Simulation summary

Q: What does WC give for a W_Ag center in delafossite AgInO2 (R-3m, rhombohedral) (site fraction 1/7) (remark: doubtful: the moment doesn't fit the electron count, so bands are partly filled on this k-mesh)?
A: The net spin magnetization integrated over the cell is 1.655 μ_B and the maximum site-projected spin moment is 1.165 μ_B.

Task: estimate the r2SCAN meta-GGA result for a Li_Hf center in cubic Hf3N4 (I-43d, cubic) (site fraction 1/12) (remark: doubtful: the moment doesn't fit the electron count, so bands are partly filled on this k-mesh).
Answer: net spin magnetization integrated over the cell 1.141 μ_B and maximum site-projected spin moment 0.152 μ_B

Q: What does HSE03 give for a neutral Li vacancy (site 4 of 6) in Li14MnCuO9 (P3) (25-atom cell)?
A: The net spin magnetization integrated over the cell is 3 μ_B and the maximum site-projected spin moment is 2.479 μ_B.

Q: What does EV93 give for a Re_Si center in rutile-type SiO2 (site fraction 1/16)?
A: The net spin magnetization integrated over the cell is 0.995 μ_B and the maximum site-projected spin moment is 0.814 μ_B.